Simulation summary

Q: What does r²SCAN+rVV10 shifted to the HSE06 gap give for triclinic C8H5N4NaO4 (space group P-1)?
A: The static refractive index n(0) is 1.85, the high-frequency relative permittivity is 3.44, the refractive index n (λ = 589 nm) is 2.12, the birefringence Δn at long wavelengths is 0.643, the double refraction for 589 nm light is 1.124 and the direct optical absorption onset E_onset at 1 μm⁻¹ is 2.45 eV.

Q: What does r²SCAN+rVV10 give for tetragonal LaCu2Sb2O4Se2 (space group I4/mmm)?
A: The average net Bader charge per La atom is 2.15 e, the average net Bader charge per Cu atom is 0.43 e, the average net Bader charge per Sb atom is 1.86 e, the average net Bader charge per O atom is -1.33 e and the average net Bader charge per Se atom is -0.71 e.

Task: estimate the DFT (r2SCAN) result for orthorhombic Ca3NiP4 (space group Immm).
Answer: formation energy -1.04 eV per atom

Q: What does DFT (r2SCAN) give for CuZn2GaSe4 (space group R3m)?
A: The L* value is 53, the color coordinate a* is -2, the CIELAB b* is -3 and the colour coordinate C* (CIELAB) is 4.

Task: estimate the hybrid DFT (HSE06) result for trigonal CsLiPuBr6 (space group P-31c).
Answer: computed band gap 2.21 eV

Task: estimate the r²SCAN+SOC result for Cs2Au2TiTe4 (space group C222).
Answer: valence-band spin splitting 21 meV, linear spin-splitting coefficient for holes 0.12 eV Å, SOC-induced conduction-band spin splitting 13 meV and spin-splitting coefficient α for conduction electrons 0.32 eV Å

Task: estimate the DFT (r2SCAN) result for hexagonal Pd3In2 (space group P63/mmc).
Answer: width of the hyperbolic region 0.00 eV and average interband ε₂ between 800 and 2500 nm 49

Task: estimate the DFT (r2SCAN) result for TaMnNi2 (space group P4/mmm).
Answer: ωp 4.36 eV, root-mean-square Fermi velocity 4.81 ×10⁵ m/s, ρ·λ 13.8 ×10⁻¹⁶ Ω m², ħω_p,min 4.32 eV, highest plasma frequency ωp in any direction 4.38 eV and best-axis ρλ 13.6 ×10⁻¹⁶ Ω m²

Q: What does DFT (r2SCAN) give for SrZn2In2 (space group I4/mmm)?
A: The atomic volume is 23.6 Å³ per atom.

Q: What does r²SCAN+rVV10 give for tetragonal Ba2Pd3AgSb4 (space group P-4m2)?
A: The free-carrier plasma energy without interband screening is 4.04 eV, the lowest bare plasma energy over all polarisations is 3.12 eV, the lowest bulk plasmon energy is 11.96 eV, the plasmonic FOM (−Re ε/Im ε) at 633 nm is 0.52, the αs (opaque sample) is 44 % and the luminous transmittance T_lum for a 10 nm thin film is 57 %.

Task: estimate the DFT (r2SCAN) result for trigonal TlGaSiF6 (space group P3m1).
Answer: formation energy -2.74 eV per atom

Q: What does DFT (r2SCAN) give for tetragonal Au2MnAl (space group P4/mmm)?
A: The width of the hyperbolic region is 0.00 eV and the average interband ε₂ between 800 and 2500 nm is 30.

Q: What does r²SCAN+rVV10 give for monoclinic Cu(C4H4N2)(SCN) (space group P21)?
A: The C11 is 26.9 GPa, the C12 is 8.3 GPa, the C13 is 15.8 GPa, the C22 is 60.3 GPa, the C23 is 13.8 GPa and the C33 is 32.5 GPa.

Q: What does r²SCAN+rVV10 shifted to the HSE06 gap give for monoclinic C13H10N2O (space group P21)?
A: The refractive index n at 28° from [100] (λ = 589 nm) is 1.60, the index of refraction at 589 nm for light polarized 31° from the c-axis is 2.09 and the nb(589 nm) is 2.39.

Q: What does DFT (r2SCAN) give for tetragonal BaMg2AgAu (space group I4mm)?
A: The 400–700 nm absorption cross section per volume of a sphere in water in the small-particle limit is 27 μm²/μm³ and the 700–1350 nm absorption cross section per volume of a sphere in water in the small-particle limit is 3.7 μm²/μm³.

Q: What does r²SCAN+U give for tetragonal BaNdFe2O5 (space group P4/mmm)?
A: The first-neighbor distance r(Fe–O) is 2.01 Å, the first-neighbor distance r(Nd–O) is 2.49 Å and the first-neighbor distance r(Ba–O) is 2.81 Å.

Q: What does r²SCAN+rVV10 give for orthorhombic Ba2InBi3 (space group Pnma)?
A: The Ba 5p orbital occupancy per atom is 6.0, the band center ε_5p − EF of occupied Ba states is -14.10 eV, the In 5s orbital occupancy per atom is 1.4, the band center ε_5s − EF of occupied In states is -5.34 eV, the In 5p orbital occupancy per atom is 2.0 and the Bi 6s orbital occupancy per atom is 1.8.

Q: What does hybrid DFT (HSE06) give for C19H25NO8 (space group P1)?
A: The computed band gap is 4.33 eV.

Q: What does DFT (r2SCAN) give for monoclinic Hf2Mn7 (space group C2/m)?
A: The average atomic basin volume of hafnium from Bader analysis is 15.3 Å^3 and the average atomic basin volume of manganese from Bader analysis is 15.0 Å^3.

Q: What does DFT (r2SCAN) give for tetragonal RbKOs2O8 (space group I-4m2)?
A: The atomic volume is 20.3 Å³ per atom.

Task: estimate the DFT (r2SCAN) result for orthorhombic V5Ge (space group Cmmm).
Answer: product of resistivity and electron mean free path along the least favourable axis 21.2 ×10⁻¹⁶ Ω m²

Q: What does DFT (r2SCAN) give for tetragonal SrLa2Sn2 (space group P4/mbm)?
A: The imaginary dielectric function ε2 (interband only) at 3 eV is 12 and the imaginary dielectric function ε2 (interband only) at 5 eV is 6.7.

Q: What does DFT (r2SCAN) give for rhombohedral Pb4Eu3BiO14 (space group R-3m)?
A: The magnetic moment is 0.82 Bohr magnetons per atom.

Task: estimate the DFT (r2SCAN) result for orthorhombic MgZrInAl (space group Pmmm).
Answer: DOS at EF 0.28 per eV per atom

Task: estimate the DFT (r2SCAN) result for trigonal BiMgRuO6 (space group P-31c).
Answer: Pugh's ratio B/G 1.99, longitudinal sound velocity vL 5.51 km s⁻¹, transverse speed of sound 3.02 km s⁻¹, mean sound velocity vm 3.37 km s⁻¹, Debye temperature (ΘD) 439 K and minimum lattice thermal conductivity 1.2 W/m·K

Task: estimate the DFT (r2SCAN) result for tetragonal EuRu2GeAs (space group I4mm).
Answer: Vzz at the As nucleus 8.46 ×10²¹ V/m², asymmetry parameter η of the As EFG tensor 0.00, absolute value of the nuclear quadrupole coupling constant of arsenic 63.6 MHz and highest-frequency As NQR line 31.8 MHz

Task: estimate the r²SCAN+rVV10 result for monoclinic YCu2ScTe4 (space group P2/m).
Answer: hole effective mass mh* at 5° from the (100) normal 0.16 m_0, hole effective mass along b 0.85 m_0 and m* of holes at 5° from the c-axis 1.9 m_0

Q: What does DFT (r2SCAN) give for CeBiOSe2 (space group P4/nmm)?
A: The average net Bader charge per Ce atom is 2.10 e, the average net Bader charge per Bi atom is 1.08 e, the average net Bader charge per O atom is -1.31 e and the average net Bader charge per Se atom is -0.93 e.

Task: estimate the DFT (r2SCAN) result for NiAs-type NiTe.
Answer: Ni 3d orbital occupancy per atom 8.9, band center ε_3d − EF of occupied Ni states -2.22 eV, Te 5s orbital occupancy per atom 1.9, band center ε_5s − EF of occupied Te states -12.39 eV, Te 5p orbital occupancy per atom 4.3 and band center ε_5p − EF of occupied Te states -4.47 eV

Task: estimate the DFT (r2SCAN) result for NaLi2CuH4 (space group I-42m).
Answer: Vzz at the H nucleus 0.63 ×10²¹ V/m², asymmetry parameter η of the H EFG tensor 0.39, absolute value of the nuclear quadrupole coupling constant of hydrogen 0.044 MHz and highest-frequency H NQR line 0.037 MHz

Q: What does DFT (r2SCAN) give for monoclinic BaY2Ni4Ga2 (space group C2/m)?
A: The bulk elastic modulus is 83 GPa.

Q: What does DFT (r2SCAN) give for Au5Al2Bi (space group Immm)?
A: The DOS at EF is 0.34 per eV per atom.